formula & case & theory & remark & result \\
\hline
Si$_{0.5}$Ge$_{0.5}$(100):OH,H with OH bonded to each dimer Si and H to each dimer Ge, on alternate sides of the row & reaction O-H* + Si2Cl6 → O-Si(SiCl3)Cl2* + HCl (first ligand exchange; SiCl3 = trichlorosilyl), 1.22 nm² cell & transition-state theory on ωB97M-V//r2SCAN+rVV10 & r2SCAN+rVV10 missed its lab check on barriers; one random arrangement of the alloy & lg(k/s⁻¹), adsorbed state → TS, at 300 °C 6.6; lg(k/s⁻¹), adsorbed state → TS, at 400 °C 7.4 \\
hydroxylated m-HfO$_{2}$($\bar{1}$11), OH_t = 2.3 nm⁻² and OH_br = 2.3 nm⁻² (t = terminal, br = bridging) & reaction O-H* + Cu(dmap)2 → O-Cu(dmap)* + Hdmap (first ligand exchange; dmap = 1-dimethylamino-2-propoxo), 1.31 nm² cell & transition-state theory on rev-vdW-DF2//r2SCAN+rVV10 & r2SCAN+rVV10 missed its lab check on barriers; the products lie above the transition state & lg(k/s⁻¹), adsorbed state → TS, at 100 °C 10.9; lg(k/s⁻¹), adsorbed state → TS, at 200 °C 11.3; lg(k/s⁻¹), adsorbed state → TS, at 300 °C 11.5; lg(k/s⁻¹), adsorbed state → TS, at 400 °C 11.7 \\
otherwise H-covered Ge(110) & reaction AlCl3(g) → AlCl2* + Cl* (dissociative adsorption) at two bonded surface atoms (bare Ge and bare Ge), 1.36 nm² cell & transition-state theory on HSE06-D3(BJ)//r2SCAN+rVV10 with a ωB97M-V cluster correction & r2SCAN+rVV10 missed its lab check on barriers & lg(k/s⁻¹), adsorbed state → TS, at 300 °C 10.8; lg(k/s⁻¹), adsorbed state → TS, at 400 °C 11.1; lg(k/s⁻¹), adsorbed state → TS, at 500 °C 11.3 \\
hydroxylated (101) surface of α-cristobalite SiO$_{2}$, 4.9 OH nm⁻², all single silanols & reaction O-Mn(C5H5)* + H2O → O-Mn(OH)* + CpH (co-reactant's ligand exchange; following O-H* + MnCp2 → O-Mn(C5H5)* + CpH; the grafted Mn is bonded to one O and one OH of the surface), 1.63 nm² cell & transition-state theory on ωB97M-V//r2SCAN+rVV10 & r2SCAN+rVV10 missed its lab check on barriers; a lower path may exist; the products lie above the transition state; the reference surface isn't in its lowest form; the reference surface relaxed to a lower form & lg(k/s⁻¹), adsorbed state → TS, at 300 °C 6.4; lg(k/s⁻¹), adsorbed state → TS, at 400 °C 7.4 \\